Calculated properties

Formula  Space group  Case  Functional  Remark  Surface energy [J/m²]
Au6 Ni1 Pd1  I4/mmm, No. 139  (100) surface plane, 10.1 Å film  HISS  doubtful: it includes the strain energy of another functional's geometry  1.19
Pd1 Si1 Ti1  Pnma, No. 62  (010) surface plane, 7.5 Å film  r²SCAN+D3(BJ)  -  2.80
Ga1 Ge1 Ir2 La1  P4/nmm, No. 129  (100) surface plane, 6.3 Å film  PBEsol  -  1.54
anti-CdCl2-type Cs₂O  R-3m, No. 166  (11-20) surface plane, 10.3 Å film  LDA  doubtful: it includes the strain energy of another functional's geometry  0.28
AuSnBi  P3m1  (11-20) surface, 8.4 Å film  PBEsol  -  0.68
K2 Pd3 Te4  Fmmm, No. 69  (110) surface plane, 11.4 Å film  PET-MAD-S 1.6 (machine-learned potential)  -  0.57
orthorhombic YPdAl  -  (001) surface plane, 15.3 Å film  HSE06  doubtful: it includes the strain energy of another functional's geometry  1.53
Ag1 Pd1  P-6m2, No. 187  (11-20) surface plane, 5.6 Å film  optB88-vdW  doubtful: it includes the strain energy of another functional's geometry  1.48
Li2 O1  Pnma, No. 62  (010) surface plane, 7.7 Å film  r²SCAN+rVV10  doubtful: it includes the strain energy of another functional's geometry  1.10
FePt5  P-62m  (10-10) surface, 4.1 Å film  SevenNet-0 (machine-learned potential)  -  1.71
Al2C  P63/mmc  (10-10) surface, 13.5 Å film  vdW-DF-C09  -  1.58
pseudobrookite-type Sc₂TiO₅  -  (001) surface plane, 5.0 Å film  HSE03  doubtful: it includes the strain energy of another functional's geometry  1.46